- CuBr2, neutral Cu vacancy (VCu) in a sheet, supercell size: 36 atoms: PBE+D3(BJ) (remark: doubtful: the cells may be in different spin or electronic states, so their differences needn't come from the stated change) work function Φ 5.82 eV
- CrSn2 (0001) (P6222, #180), 5.0 Å slab: DFT (PBEsol) work function Φ 4.16 eV